[PBEsol] orthorhombic Sc2Ag3Ga2 (space group Cmmm): average volume per atom = 17.6 Å³ per atom
[PET-OMat-S (machine-learned potential)] orthorhombic Ta2Nb2W5 (space group Immm): average volume per atom = 17.0 Å³ per atom